DFT results

Compound	Space group	Method	Energy at which direct absorption first reaches 10 per micrometre [eV]	Linear absorption coefficient (direct transitions, 589 nm) [per μm]	Maximum theoretical PV efficiency for a 0.5-micrometer-thick absorber (direct absorption only) [%]
LiRa2IO6	Fm-3m, no. 225	r²SCAN shifted to the HSE06 gap	5.17	0.00	0.0